Simulation summary

crystal	symmetry	functional	density of states N(E) averaged over approximately EF ± 0.2 eV [states/eV per atom]
tetragonal In3WTe2	I4/mmm, no. 139	PBEsol	0.816
Ca2ScC3	Immm	optB86b-vdW	0.345